formula, symmetry, system, method, remark, substitutional energy [eV]
Ge3Si7, Cm, "Sb substituting for Ge (site 1 of 3), 1 in 9", DFT-PBEsol, doubtful: it includes the strain energy of another functional's geometry, 0.90
Pt₂Si₃, P6₃/mmc, "Pd on the Pt site, 1 in 12", DFT (LDA), doubtful: it includes the strain energy of another functional's geometry, 0.49